DFT results

## amorphous SiO₂ with 4.1 OH groups/nm², C atom (in a molecule with no bond to the surface; bonded to 2 H and 2 C; 0.4 Å below the adsorbate-free surface's top heavy atom) of intact adsorbed BuSH, coverage 0.69 per nm²
HSE06 ΔSCF on r2SCAN+rVV10 geometries results
remark: its lab check passed, but had no case like this; one small patch, and a learned potential made the glass; the surface is metastable, as it has a lower form
binding energy Eb of the carbon 1s level with respect to the vacuum level of the surface without adsorbates (calibrated to one measured line): 290.37 eV

## Ru(0001)-(2×2) with 0.25 ML of O in hcp sites, C atom (bonded to 2 F and C, and to Ru of the surface) of intact adsorbed hexafluorobutadiene, coverage 0.99 per nm²
PBEsol ΔSCF on r2SCAN+rVV10 geometries results
remark: its lab check passed, but had no case like this; at best metastable, as a reacted form is lower; a bond of the surface opens
C 1s core-electron binding energy (CEBE) from EF on a scale anchored to one measured line: 287.43 eV